With r²SCAN+rVV10, we obtain for SnSb (R3m) a ΔEf of 0.02 eV/atom.

Calculations on ClCrS (I4₁md) with r²SCAN+rVV10 yield a ΔEf of -1.28 eV/atom.